Computed values

We ran transition-state theory on r2SCAN+rVV10 on the reaction Hf(NMe2)4 → C8H23HfN4* + H* (by C-H scission; Hf(NMe2)4 = tetrakis(dimethylamido)hafnium) at a full inhibitor layer of benzoic acid (bound by PhCOOH → C7H5O2* + ½ H2; 2.0 per nm²), less one molecule per cell, on clean tungsten (110) surface (lateral cell area 1.48 nm², under 10 Pa of gas) (remark: not checked against measurements; with estimated vibrations) and found that its Arrhenius activation energy at 250 °C, relative to the adsorbed state is 0.30 eV, its log10 of the attempt frequency for reaction from the adsorbed state in s⁻¹ at 250 °C is 13.1, its log10 of the rate constant from the adsorbed state in s⁻¹ at 250 °C is 10.2, its log10 of the rate constant of the reverse reaction in s⁻¹ at 250 °C is 8.2 and its log10 of the reactive uptake coefficient at 250 °C is 0.0. We ran transition-state theory on HSE06-D3(BJ)//r2SCAN+rVV10 on the reaction O-H* + Hf(OiPr)4 → O-Hf(OiPr)3* + iPrOH (Hf(OiPr)4 = tetraisopropoxohafnium) at a full inhibitor layer of bis(dimethylamino)dimethylsilane (bound by SiMe2(NMe2)2 + H* → SiC4H12N* + C2H7N; 1.7 per nm²) on amorphous HfO2 with 6.7 OH per nm² (1.19 nm² cell, gas at 10 Pa) (remark: not checked against measurements; a surface atom is drawn up, over an unknown barrier; crowded by its periodic images; from a constrained structure, not a true saddle; one patch of a glass that a learned potential made; the top may be a constrained point on the way into the layer; with estimated vibrations) and found that its Arrhenius activation energy at 250 °C, relative to the adsorbed state is 1.36 eV and its log10 of the rate constant from the adsorbed state in s⁻¹ at 250 °C is -1.8. We ran transition-state theory on r2SCAN+rVV10 on the reaction Hacac → acac* + H* (by O-H scission, with the H going to the surface's N; Hacac = acetylacetone (enol)) on bare cubic TaN(100), distorted (1.54 nm² cell, gas at 10 Pa) (remark: this method missed its lab check on sticking probabilities; a lower path may exist; a structure isn't fully relaxed; its electronic state is in doubt; the ideal slab's distortion is peculiar to this cell) and found that its Arrhenius activation energy at 250 °C, relative to the adsorbed state is 1.32 eV, its log10 of the attempt frequency for reaction from the adsorbed state in s⁻¹ at 250 °C is 13.2, its log10 of the rate constant from the adsorbed state in s⁻¹ at 250 °C is 0.4, its log10 of the rate constant of the reverse reaction in s⁻¹ at 250 °C is 0.0 and its log10(r_fwd / s⁻¹) per site at 250 °C, reverse reaction neglected is 0.4. We ran transition-state theory on r2SCAN+rVV10 on the reaction [C4H9S]* + TiBr4 → Br* + [C4H9S]TiBr3 at a full inhibitor layer of butanethiol (bound by BuSH → C4H9S* + ½ H2; 5.7 per nm²) on clean ruthenium (0001) surface (lateral cell area 1.57 nm², under 10 Pa of gas) (remark: not checked against measurements; from a constrained structure, not a true saddle; the top may be a constrained point on the way into the layer; with estimated vibrations) and found that its Arrhenius activation energy at 400 °C, relative to the adsorbed state is 2.74 eV, its log10 of the attempt frequency for reaction from the adsorbed state in s⁻¹ at 400 °C is 12.8, its log10 of the rate constant from the adsorbed state in s⁻¹ at 400 °C is -7.7 and its log10 of the reactive uptake coefficient at 400 °C is -19.8. When the reaction Ru(tmm)(CO)3 → Ru(tmm)(CO)2* + CO (Ru(tmm)(CO)3 = tricarbonyl(trimethylenemethane)ruthenium) at a full inhibitor layer of aniline (bound by aniline → aniline*; 0.9 per nm²) on amorphous Al2O3 surface with 7.2 F atoms per nm² (lateral cell area 1.11 nm², under 10 Pa of gas) is calculated with transition-state theory on ωB97M-V//r2SCAN+rVV10 (remark: not checked against measurements; an unconfirmed saddle; one patch of a glass that a learned potential made; the slab has a lower form; with estimated vibrations), the Arrhenius activation energy at 250 °C, relative to the adsorbed state is 1.73 eV, the log10 of the rate constant from the adsorbed state in s⁻¹ at 250 °C is -3.9, the log10 of the rate constant of the reverse reaction in s⁻¹ at 250 °C is 9.1 and the log10 of the reactive uptake coefficient at 250 °C is -15.4. We ran transition-state theory on rev-vdW-DF2//r2SCAN+rVV10 on the reaction Ru(EtCp)2 → C14H17Ru* + H* (by C-H scission; Ru(EtCp)2 = bis(ethylcyclopentadienyl)ruthenium) at a full inhibitor layer of aniline (bound by aniline → C6H6N* + ½ H2; 3.0 per nm²) on bare Rh(111) (0.99 nm² cell, gas at 10 Pa) (remark: not checked against measurements; crowded by its periodic images; its electronic state is in doubt; r2SCAN+rVV10's magnetism here may be an artefact; with estimated vibrations) and found that its Arrhenius activation energy at 250 °C, relative to the adsorbed state is 1.74 eV and its log10 of the rate constant from the adsorbed state in s⁻¹ at 250 °C is -3.7. We ran transition-state theory on rev-vdW-DF2//r2SCAN+rVV10 on the reaction Ru(tmm)(CO)3 → Ru(CO)3* + tmm* (Ru(tmm)(CO)3 = tricarbonyl(trimethylenemethane)ruthenium) at a full inhibitor layer of butanoic acid (bound by nPrCOOH → C4H7O2* + ½ H2; 6.1 per nm²) on clean copper (111) surface (lateral cell area 1.48 nm², under 10 Pa of gas) (remark: not checked against measurements; a surface atom is drawn up, over an unknown barrier; from a constrained structure, not a true saddle; its electronic state is in doubt; the inhibitors move aside, over an unknown barrier; with estimated vibrations) and found that its Arrhenius activation energy at 250 °C, relative to the adsorbed state is 3.53 eV, its log10 of the rate constant from the adsorbed state in s⁻¹ at 250 °C is -20.7 and its log10 of the reactive uptake coefficient at 250 °C is -36.2. When the reaction Co(CO)3(NO) → Co(CO)2(NO)* + CO at a full inhibitor layer of (dimethylamino)trimethylsilane (bound by SiMe3(NMe2) + H* → SiC3H9* + C2H7N; 2.8 per nm²), less one molecule per cell, on OH-terminated amorphous SiO2 (4.1 OH nm⁻²) (lateral cell area 1.45 nm², under 10 Pa of gas) is calculated with transition-state theory on ωB97M-V//r2SCAN+rVV10 (remark: not checked against measurements; from a constrained structure, not a true saddle; its electronic state is in doubt; one patch of a glass that a learned potential made; the slab has a lower form; with estimated vibrations), the Arrhenius activation energy at 250 °C, relative to the adsorbed state is 1.15 eV, the log10 of the rate constant from the adsorbed state in s⁻¹ at 250 °C is 2.5, the log10 of the rate constant of the reverse reaction in s⁻¹ at 250 °C is 10.2 and the log10 of the reactive uptake coefficient at 250 °C is -9.4. When the reaction Ru(EtCp)(NC4H4) → C11H12NRu* + H* (by C-H scission, on the surface's metal atoms; Ru(EtCp)(NC4H4) = (ethylcyclopentadienyl)(pyrrolyl)ruthenium) at a full inhibitor layer of bis(dimethylamino)dimethylsilane (bound by SiMe2(NMe2)2 → SiC4H12N* + C2H6N*; 1.1 per nm²) on bare TiN(100) slab (lateral cell area 1.78 nm², under 10 Pa of gas) is calculated with transition-state theory on rev-vdW-DF2//r2SCAN+rVV10 (remark: not checked against measurements; an unconfirmed saddle; its electronic state is in doubt; with estimated vibrations), the Arrhenius activation energy at 250 °C, relative to the adsorbed state is 1.68 eV and the log10 of the rate constant from the adsorbed state in s⁻¹ at 250 °C is -3.1. We ran transition-state theory on rev-vdW-DF2//r2SCAN+rVV10 on the reaction O-H* + MoO2Cl2 → O-MoO2Cl* + HCl at a full inhibitor layer of bis(dimethylamino)dimethylsilane (bound by SiMe2(NMe2)2 + H* → SiC4H12N* + C2H7N; 2.0 per nm²), less one molecule per cell, on amorphous MoO3 with 4.1 OH per nm² (a model of molybdenum's native oxide) (1.46 nm² cell, gas at 10 Pa) (remark: not checked against measurements; one patch of a glass that a learned potential made; with estimated vibrations) and found that its Arrhenius activation energy at 400 °C, relative to the adsorbed state is 0.23 eV, its log10 of the rate constant from the adsorbed state in s⁻¹ at 400 °C is 10.3, its log10 of the rate constant of the reverse reaction in s⁻¹ at 400 °C is 10.2 and its log10 of the reactive uptake coefficient at 400 °C is -3.0. We ran transition-state theory on rev-vdW-DF2//r2SCAN+rVV10 on the reaction N-H* + MoO2Cl2 → N-MoO2Cl* + HCl at a full inhibitor layer of butanethiol (bound by BuSH + NH2* → C4H9S* + NH3; 3.4 per nm²), less one molecule per cell, on Si(100)-2×1 fully covered by H–Si–Si–NH2 dimers with the same orientation along the row (lateral cell area 1.18 nm², under 10 Pa of gas) (remark: not checked against measurements; an unconfirmed saddle; with estimated vibrations) and found that its Arrhenius activation energy at 400 °C, relative to the adsorbed state is 1.25 eV, its log10 of the rate constant from the adsorbed state in s⁻¹ at 400 °C is 3.9 and its log10 of the reactive uptake coefficient at 400 °C is -6.2. We ran transition-state theory on optB88-vdW//r2SCAN+rVV10 on the reaction O-H* + Hf(OtBu)4 → O-Hf(OtBu)3* + tBuOH (Hf(OtBu)4 = tetrakis(tert-butoxo)hafnium) on amorphous Si2N2O with 1.7 NH2, 3.4 OH and 3.4 NH per nm² (1.18 nm² cell, gas at 10 Pa) (remark: r2SCAN+rVV10 missed its lab check on sticking probabilities; a lower, reacted state exists; crowded by its periodic images; its edge-sharing tetrahedra may be unusually reactive; one patch of a glass that a learned potential made; the slab has a lower form) and found that its Arrhenius activation energy at 250 °C, relative to the adsorbed state is 0.26 eV, its log10 of the rate constant from the adsorbed state in s⁻¹ at 250 °C is 10.2, its log10 of the rate constant of the reverse reaction in s⁻¹ at 250 °C is 11.6 and its log10 of the reactive uptake coefficient at 250 °C is 0.0. When the reaction Mo(CO)6 → Mo(CO)5* + CO* at a full inhibitor layer of (dimethylamino)trimethylsilane (bound by SiMe3(NMe2) → SiC5H14N* + ½ H2; 2.0 per nm²) on clean molybdenum (110) surface (lateral cell area 1.54 nm², under 10 Pa of gas) is calculated with transition-state theory on optB88-vdW//r2SCAN+rVV10 (remark: not checked against measurements; from a constrained structure, not a true saddle; its electronic state is in doubt; the inhibitors move aside, over an unknown barrier; the rate leaves out the wait in a deeper state, so may be far too fast; the top may be a constrained point on the way into the layer; with estimated vibrations), the Arrhenius activation energy at 250 °C, relative to the adsorbed state is 0.67 eV and the log10 of the rate constant from the adsorbed state in s⁻¹ at 250 °C is 2.9. When the reaction C2H5O* + H2 → EtOH + H* at a full inhibitor layer of ethanol (bound by EtOH → C2H5O* + ½ H2; 5.4 per nm²) on bare Co(0001) (1.47 nm² cell, gas at 10 Pa) is calculated with transition-state theory on rev-vdW-DF2//r2SCAN+rVV10 (remark: r2SCAN+rVV10 missed its lab check on layers' densities and losses; a bond of the adsorbed molecule is much longer than in the gas), the Arrhenius activation energy at 250 °C, relative to the adsorbed state is 0.50 eV and the log10 of the rate constant from the adsorbed state in s⁻¹ at 250 °C is 8.2.